First-principles data

Within SCAN, Zr2Zn3Al3 in Pmmm is found to have an electronic density of states near the Fermi level (within about 0.4 eV) of 0.269 states/eV per atom.

A neutral Ge vacancy in Zr3Nb2Ge3 in P63/mcm (32-atom cell) was studied in optB88-vdW, where its electronic density of states near the Fermi level (within about 0.4 eV) equals 0.638 states/eV per atom.

ordered ScTe0.5S0.5 (11-20) in P6_3/mmc (3.8 Å film) was studied in HSE, where its electronic density of states near the Fermi level (within about 0.4 eV) equals 0.546 states/eV per atom.

Within HSE, Ga5 Ir1 Zr1 in P4/mmm is found to have an electronic density of states near the Fermi level (within about 0.4 eV) of 0.299 states/eV per atom.

Ir5 Pd1 in P-3m1 was studied in SCAN, where its electronic density of states near the Fermi level (within about 0.4 eV) equals 0.897 states/eV per atom.

Within DFT-LDA, Li substituting for Ag in Ag2 Au4 Pd5 in P-1 (1 in 6) is found to have an electronic density of states near the Fermi level (within about 0.4 eV) of 0.659 states/eV per atom.

Fe substituting for W (site 1 of 2) in Mo3 P7 Ta2 W2 in P3m1 (1 in 8) was studied in PBEsol+SOC, where its electronic density of states near the Fermi level (within about 0.4 eV) equals 0.373 states/eV per atom, its net spin magnetization integrated over the cell equals 2.432 μB, its maximum spin magnetic moment on a single atom equals 1.783 μB and its maximum absolute m_orb over all atomic sites equals 0.014 μB.

CrFeNi14 in P4/mmm was studied in vdW-DF2, where its electronic density of states near the Fermi level (within about 0.4 eV) equals 1.511 states/eV per atom, its spin polarization around the Fermi energy equals -24.31 % and its maximum spin magnetic moment on a single atom equals 2.760 μB.

A neutral C monovacancy (site 2 of 2) in C6 Ta1 V5 in C2/m (36-atom cell) was studied in HSE, where its electronic density of states near the Fermi level (within about 0.4 eV) equals 0.399 states/eV per atom.

Within r2SCAN+D3(BJ), neutral antisite Se on the S sublattice (site 3 of 3) in ordered HfS0.6SeTe0.4 in P3m1 (45-atom cell) is found to have an electronic density of states near the Fermi level (within about 0.4 eV) of 0.197 states/eV per atom.

Ag2 In1 Zr1 in Fm-3m was studied in GGA-PBEsol, where its electronic density of states near the Fermi level (within about 0.4 eV) equals 0.390 states/eV per atom.

Within vdW-DF3-opt1, Ru (ruthenium metal) is found to have an electronic density of states near the Fermi level (within about 0.4 eV) of 0.817 states/eV per atom.

Within HISS, a neutral Sb vacancy (next to 2 Al, 2 Ga and 4 Sb) in Ga3AlN2Sb2 in P1 (32-atom cell) is found to have an electronic density of states near the Fermi level (within about 0.4 eV) of 0.127 states/eV per atom.

Ag4 Ba3 In2 in C2/m was studied in TM, where its electronic density of states near the Fermi level (within about 0.4 eV) equals 0.701 states/eV per atom.

Within HSE06+D3(BJ), S1 Se7 Sn3 Ta1 in Pm is found to have an electronic density of states near the Fermi level (within about 0.4 eV) of 0.123 states/eV per atom.

Within r²SCAN, F substituting for O (site 2 of 3) in huntite-type EuAl3B4O12 (1 in 24) is found to have an electronic density of states near the Fermi level (within about 0.4 eV) of 0.110 states/eV per atom, a spin polarization around the Fermi energy of 100 %, a net spin magnetization integrated over the cell of 13 μB and a maximum spin magnetic moment on a single atom of 6.405 μB.

A neutral Ni vacancy (next to 2 Fe, 8 Ni and 2 Pt) in FePtPdNi5 in Pmmm (32-atom cell) was studied in GGA-PBEsol, where its electronic density of states near the Fermi level (within about 0.4 eV) equals 1.227 states/eV per atom, its spin polarization around the Fermi energy equals -48.08 %, its net spin magnetization integrated over the cell equals 26.37 μB and its maximum spin magnetic moment on a single atom equals 2.968 μB.

Within r2SCAN+SOC, BaTiH4 in R-3m (remark: doubtful: the cell's symmetry or starting geometry may have kept it from a lower structure) is found to have an electronic density of states near the Fermi level (within about 0.4 eV) of 0.451 states/eV per atom.

ordered Hf0.2Zr0.8Co in P4/mmm was studied in GGA-PBEsol, where its electronic density of states near the Fermi level (within about 0.4 eV) equals 1.018 states/eV per atom and its spin polarization around the Fermi energy equals -1.82 %.

Within r²SCAN, a neutral Si-on-Ta antisite (site 2 of 2) in Ta2TiSi3C6 in P3m1 (36-atom cell) is found to have an electronic density of states near the Fermi level (within about 0.4 eV) of 0.231 states/eV per atom.

Sc substituting for Y in Y2GaTe in R-3m (1 in 14) was studied in r²SCAN, where its electronic density of states near the Fermi level (within about 0.4 eV) equals 0.433 states/eV per atom.

Cd substituting for In (10-fold site) in Ba1 In9 Rh2 in P6/mmm (1 in 18) was studied in GGA-PBEsol, where its electronic density of states near the Fermi level (within about 0.4 eV) equals 0.278 states/eV per atom.

As3 B2 In3 P2 in Cm was studied in DFT-LDA, where its electronic density of states near the Fermi level (within about 0.4 eV) equals 0.070 states/eV per atom.

Within BEEF-vdW, neutral antisite Cr on the Rh sublattice in Cr2 N1 Rh1 in P-6m2 (36-atom cell) is found to have an electronic density of states near the Fermi level (within about 0.4 eV) of 0.927 states/eV per atom.